## gaseous SiCl3(OMe)
PBE0-D3(BJ) results
shortest Si–Cl bond distance between the central atom and a ligand: 2.017 Å
r_max(Si–Cl), central atom to ligand: 2.033 Å
d_Si-O (central atom-ligand bond): 1.607 Å
IAO atomic charge at the Si center: 1.32 e
net Bader charge on the Si center: 3.05 e

## gaseous SiCl3(OtBu)⁻, doublet, anion of: (tert-butoxy)trichlorosilane
ωB97X-D3(BJ) results
center-to-ligand d_min(Si–Cl): 2.106 Å
maximum centre-to-ligand Si–Cl distance: 2.294 Å
Si–O interatomic distance: 1.654 Å
smallest ∠(Cl–Si–Cl): 98 °
maximum bond angle θ(Cl-Si-Cl): 154 °
smallest ∠(Cl–Si–O): 98 °

## gaseous SiCl2(NEtMe)⁻, singlet, anion of: dichloro(ethylmethylamido)silicon
ωB97X-D3(BJ) results
center-to-ligand d_min(Si–Cl): 2.225 Å
maximum centre-to-ligand Si–Cl distance: 2.248 Å
Si–N interatomic distance: 1.764 Å
∠Cl–Si–Cl: 94 °
smallest ∠(Cl–Si–N): 98 °
maximum Cl–Si–N valence angle: 99 °

## gaseous SiCl2(NHtBu), name: (tert-butylamido)dichlorosilicon
ωB97X-D3(BJ) results
center-to-ligand d_min(Si–Cl): 2.059 Å
maximum centre-to-ligand Si–Cl distance: 2.074 Å
Si–N interatomic distance: 1.694 Å
∠Cl–Si–Cl: 108 °
smallest ∠(Cl–Si–N): 105 °
maximum Cl–Si–N valence angle: 113 °

## gaseous SiCl3(NHiPr)
PBE0-D3(BJ) results
shortest Si–Cl bond distance between the central atom and a ligand: 2.033 Å
r_max(Si–Cl), central atom to ligand: 2.044 Å
d_Si-N (central atom-ligand bond): 1.673 Å
IAO atomic charge at the Si center: 1.24 e
net Bader charge on the Si center: 3.02 e

## gaseous SiCl2(SMe2)⁻, doublet, in loosely held pieces, anion of: dichloro(dimethyl sulfide)silicon
ωB97X-D3(BJ) results
minimum internuclear distance r_min(Si–Cl): 2.214 Å
Si–S interatomic distance: 5.272 Å

## gaseous SiCl3(hfac), hfac: hexafluoroacetylacetonato
PBE0-D3(BJ) results
shortest Si–Cl bond distance between the central atom and a ligand: 2.006 Å
r_max(Si–Cl), central atom to ligand: 2.021 Å
shortest Si–O bond distance between the central atom and a ligand: 1.643 Å
r_max(Si–O), central atom to ligand: 3.121 Å
IAO atomic charge at the Si center: 1.31 e
net Bader charge on the Si center: 3.06 e

## gaseous SiCl3(iPr-amd), iPr-amd: N,N'-diisopropylacetamidinato
PBE0-D3(BJ) results
shortest Si–Cl bond distance between the central atom and a ligand: 2.077 Å
r_max(Si–Cl), central atom to ligand: 2.127 Å
shortest Si–N bond distance between the central atom and a ligand: 1.797 Å
r_max(Si–N), central atom to ligand: 1.963 Å
IAO atomic charge at the Si center: 1.21 e
net Bader charge on the Si center: 3.01 e

## gaseous SiCl2(SMe), name: dichloro(methanethiolato)silicon
ωB97X-D3(BJ) results
center-to-ligand d_min(Si–Cl): 2.045 Å
maximum centre-to-ligand Si–Cl distance: 2.059 Å
Si–S interatomic distance: 2.106 Å
∠Cl–Si–Cl: 109 °
smallest ∠(Cl–Si–S): 106 °
maximum Cl–Si–S valence angle: 111 °

## gaseous SiCl3(OSiMe3), name: trichloro(trimethylsiloxy)silane
ωB97X-D3(BJ) results
center-to-ligand d_min(Si–Cl): 2.022 Å
maximum centre-to-ligand Si–Cl distance: 2.034 Å
silicon–oxygen distance (centre to ligand): 1.592 Å
smallest Cl-Si-Cl angle (at the central atom): 108 degrees
largest Cl-Si-Cl angle (at the central atom): 109 degrees
smallest Cl-Si-O angle (at the central atom): 110 degrees

## gaseous SiCl2(NMe3)⁻, doublet, in loosely held pieces, anion of: dichloro(trimethylamine)silicon
ωB97X-D3(BJ) results
minimum internuclear distance r_min(Si–Cl): 2.176 Å
Si–N interatomic distance: 1.976 Å

## gaseous SiCl2(OSiH3), name: dichloro(siloxo)silicon
ωB97X-D3(BJ) results
center-to-ligand d_min(Si–Cl): 2.046 Å
maximum centre-to-ligand Si–Cl distance: 2.057 Å
silicon–oxygen distance (centre to ligand): 1.618 Å
Cl-Si-Cl angle (at the central atom): 109 degrees
Cl-Si-O angle (at the central atom): 109 degrees

## gaseous SiCl2(PMe3)⁻, doublet, anion of: dichloro(trimethylphosphine)silicon
ωB97X-D3(BJ) results
center-to-ligand d_min(Si–Cl): 2.364 Å
maximum centre-to-ligand Si–Cl distance: 2.803 Å
Si–P interatomic distance: 2.325 Å
∠Cl–Si–Cl: 163 °
smallest ∠(Cl–Si–P): 73 °
maximum Cl–Si–P valence angle: 89 °

## gaseous SiCl3(NH2)⁻, doublet, anion of: aminotrichlorosilane
ωB97X-D3(BJ) results
center-to-ligand d_min(Si–Cl): 2.145 Å
maximum centre-to-ligand Si–Cl distance: 2.272 Å
Si–N interatomic distance: 1.729 Å
smallest ∠(Cl–Si–Cl): 97 °
maximum bond angle θ(Cl-Si-Cl): 162 °
smallest ∠(Cl–Si–N): 93 °